DFT results

Calculations on a neutral O interstitial in Zr3MoC4 (space group R-3m) (32-atom cell, from the pure elements) with r2SCAN yield a formation energy of 0.48 eV.
Calculations on a neutral zirconium vacancy defect in ZrTa2C3 (space group Pmmn) (24-atom cell, from the pure elements) with PBE yield a formation energy of 6.14 eV.
With PBE, we obtain for a neutral nitrogen vacancy defect (next to 1 In and 5 Sc) in ScInN2 (space group P4/nmm) (32-atom cell, from the pure elements) (remark: doubtful: it includes the strain energy of another functional's geometry) a formation energy of 3.04 eV.
With PBE, we obtain for a neutral germanium vacancy defect in Pt4GeSi (space group C2/m) (24-atom cell, from the pure elements) (remark: doubtful: it includes the strain energy of another functional's geometry) a formation energy of 1.31 eV.
With revPBE, we obtain for a neutral arsenic-on-phosphorus antisite in Al2AsP (space group P-4m2) (32-atom cell, from the pure elements) (remark: doubtful: it includes the strain energy of another functional's geometry) a formation energy of 0.31 eV.
Calculations on a neutral hydrogen vacancy defect in epsilon-hafnium(II) hydride (space group I4/mmm) (24-atom cell, H-rich) with r2SCAN yield a formation energy of 0.63 eV.
Calculations on a neutral magnesium vacancy defect in magnesium scandium sulfide thiospinel (28-atom cell, from the pure elements) with r2SCAN yield a formation energy of 6.04 eV.
Calculations on the neutral arsenic self-interstitial in Al6As5Sb (space group P3m1) (36-atom cell, from the pure elements) with PBEsol (remark: doubtful: it includes the strain energy of another functional's geometry) yield a formation energy of 2.33 eV.